Simulation summary

HSE06 hybrid DFT predicts that Cu2IrMg in P4/mmm has an E_form of -0.12 eV atom⁻¹.

r2SCAN+D3(BJ) predicts that Cd3HgS3Se in No. 160 has an E_form of -0.67 eV atom⁻¹.

DFT-LDA gives Ni2PdTiGe2 in No. 99 (remark: doubtful: it includes the strain energy of another functional's geometry) an E_form of -0.51 eV atom⁻¹.

r2SCAN+rVV10 gives LiFeSeS in I212121 (remark: not the ground state; doubtful: it includes the strain energy of another functional's geometry) an E_form of -0.54 eV atom⁻¹.

N12 gives ScOI in No. 12 (remark: doubtful: it includes the strain energy of another functional's geometry) an E_form of -2.48 eV atom⁻¹.

GGA-PBEsol gives Mg2Sr2SiGe in No. 26 an E_form of -0.50 eV atom⁻¹.

r2SCAN meta-GGA gives CuSrAsF in No. 129 an E_form of -1.96 eV atom⁻¹.

r2SCAN meta-GGA gives MoV in No. 221 (1/1 SL) an E_form of -0.13 eV atom⁻¹.

DFT-LDA predicts that Cd2BaC3N6 in No. 12 (remark: doubtful: it includes the strain energy of another functional's geometry) has an E_form of -0.32 eV atom⁻¹.

PET-OMAD-S+D3(BJ) (machine-learned potential) predicts that MgZn2Te3 in P31m has an E_form of -0.44 eV atom⁻¹.

GGA-PBEsol gives BaBi2S4 in Cmcm an E_form of -0.93 eV atom⁻¹.

GGA-PBEsol predicts that SnRh2Y in No. 139 has an E_form of -0.80 eV atom⁻¹.

r2SCAN meta-GGA predicts that CdMg3O4 in No. 12 has an E_form of -2.52 eV atom⁻¹.

r2SCAN+D3(BJ) predicts that KB2BiO6 in R-3 (remark: doubtful: it includes the strain energy of another functional's geometry) has an E_form of -1.98 eV atom⁻¹.

GGA-PBEsol predicts that TiMoC2 in R3m has an E_form of -0.58 eV atom⁻¹.

GGA-PBEsol predicts that CuAuSc in No. 63 has an E_form of -0.54 eV atom⁻¹.